Simulation summary

We ran DFT-PBEsol on nitrogen-site carbon (site 2 of 4) in GeSi$_{2}$N$_{4}$ [Cc] (12.5% C) (remark: doubtful) and found that its net spin moment of the cell is 0.200 μB and its largest spin moment on one atom is 0.047 μB.

We ran DFT-PBE on a neutral vacancy on the arsenic sublattice in LaAsTe [Pnma] (24-atom cell, from the pure elements) (remark: doubtful: it includes the strain energy of another functional's geometry) and found that its formation energy is 1.46 eV.

When selenium-site antimony (site 3 of 5) in a sheet of Sn$_{3}$SSe$_{5}$ (1 in 15) is calculated with DFT-PBEsol, the calculated gap between filled and empty levels is 0.000 eV.

We ran DFT-r2SCAN on RuAl$_{3}$Sc$_{4}$ [Im$\bar{3}$m] (remark: doubtful) and found that its density of states within about 0.4 eV of the Fermi level is 0.415 states/eV per atom.

We ran PBE+D3(BJ) on ZnCd3O4 [Pm-3m] (remark: doubtful: it includes the strain energy of another functional's geometry) and found that its energy of mixing from CdO and ZnO in the Fm-3m structure is 69.76 meV/atom.

We ran r2SCAN+D3(BJ) on a 2D sheet of ZrSeTe [P3m1] (2 layers) and found that its cleavage energy is 0.37 J/m².

We ran DFT (LDA) on the (100) facet of NiTiGe [Pnma] (12.3 Å film) and found that its calculated band gap is 0.00 eV.

We ran DFT-PBEsol on the (010) facet of CoFe$_{3}$ [Cmmm] (4.0 Å film) and found that its magnetic moment is 2.39 μB per atom.